Crystal	Space group	Method	Result
Mg₅AgS₆	C2/m	r2SCAN meta-GGA	product of resistivity and electron mean free path along the least favourable axis 148 ×10⁻¹⁶ Ω m²
La₈Sb₃As₃	C2	r2SCAN+rVV10	product of resistivity and electron mean free path along the least favourable axis 41.6 ×10⁻¹⁶ Ω m²; spin polarization of the current -18 %
Sn₃InPt₄Ba₂	P4̄m2	r2SCAN meta-GGA	product of resistivity and electron mean free path along the least favourable axis 29.1 ×10⁻¹⁶ Ω m²
NbCrB3	Cmcm	r2SCAN meta-GGA	product of resistivity and electron mean free path along the least favourable axis 22.1 ×10⁻¹⁶ Ω m²
Sr2PtZn3	Fmmm	r2SCAN meta-GGA	product of resistivity and electron mean free path along the least favourable axis 29.7 ×10⁻¹⁶ Ω m²
Al₅Ni₂Ce	Immm	r2SCAN meta-GGA	product of resistivity and electron mean free path along the least favourable axis 24.4 ×10⁻¹⁶ Ω m²
PdBa₂Sb₂	C2/m	r2SCAN+rVV10	product of resistivity and electron mean free path along the least favourable axis 131 ×10⁻¹⁶ Ω m²
Mg₃Ca₃Sr	Cmmm	r2SCAN meta-GGA	product of resistivity and electron mean free path along the least favourable axis 19.4 ×10⁻¹⁶ Ω m²
Ga₅Ir₄Ru	P4/mmm	r2SCAN meta-GGA	product of resistivity and electron mean free path along the least favourable axis 23.6 ×10⁻¹⁶ Ω m²
Pd₃AgTe₆	R3	r2SCAN+rVV10	product of resistivity and electron mean free path along the least favourable axis 26.3 ×10⁻¹⁶ Ω m²
Al₂IrRhCo₂Mn₂	P4̄m2	r2SCAN meta-GGA	product of resistivity and electron mean free path along the least favourable axis 25.0 ×10⁻¹⁶ Ω m²; spin polarization of the current 21 %
Sr2PdCu4Sb3	P-4m2	r2SCAN meta-GGA	product of resistivity and electron mean free path along the least favourable axis 71.7 ×10⁻¹⁶ Ω m²
Zr3Ti2	C2/c	r2SCAN meta-GGA	product of resistivity and electron mean free path along the least favourable axis 24.5 ×10⁻¹⁶ Ω m²
BeZn₃Rb₂F₁₂	R3̄m	r2SCAN meta-GGA	product of resistivity and electron mean free path along the least favourable axis 61.7 ×10⁻¹⁶ Ω m²; spin polarization of the current -100 %
Nb₃ZrCa₄N₈	R3̄m	r2SCAN meta-GGA	product of resistivity and electron mean free path along the least favourable axis 22.9 ×10⁻¹⁶ Ω m²
Al₂Zn₄Ag	R3̄m	r2SCAN meta-GGA	product of resistivity and electron mean free path along the least favourable axis 9.05 ×10⁻¹⁶ Ω m²
AlFe₆Zr₅	Immm	r2SCAN meta-GGA	product of resistivity and electron mean free path along the least favourable axis 14.9 ×10⁻¹⁶ Ω m²; spin polarization of the current 19 %
CaLaY	P4/nmm	r2SCAN meta-GGA	product of resistivity and electron mean free path along the least favourable axis 47.3 ×10⁻¹⁶ Ω m²
Pt₉CrZr₂	P4/mmm	r2SCAN meta-GGA	product of resistivity and electron mean free path along the least favourable axis 22.7 ×10⁻¹⁶ Ω m²; spin polarization of the current -1 %
Sn₂GaMg	P4/mmm	r2SCAN meta-GGA	product of resistivity and electron mean free path along the least favourable axis 11.2 ×10⁻¹⁶ Ω m²
Pt19Ge12	C2	r2SCAN meta-GGA	product of resistivity and electron mean free path along the least favourable axis 41.3 ×10⁻¹⁶ Ω m²
In₇Cu₅La	Imm2	r2SCAN meta-GGA	product of resistivity and electron mean free path along the least favourable axis 20.1 ×10⁻¹⁶ Ω m²
Bi₄In₃Mg₂	C2/m	r2SCAN+rVV10	product of resistivity and electron mean free path along the least favourable axis 44.2 ×10⁻¹⁶ Ω m²
La3CuAu3	Imm2	r2SCAN meta-GGA	product of resistivity and electron mean free path along the least favourable axis 24.6 ×10⁻¹⁶ Ω m²